First-principles data

compound	symmetry	system	functional	result
Ba8Mg	I4/mmm	-	OFR2	density of states within about 0.4 eV of the Fermi energy 1.491 states/eV per atom
ordered PdGe0.5Si0.5(100) surface	P21	14.8 Å thin film	PBEsol	density of states within about 0.2 eV of the Fermi energy 0.349 states/eV per atom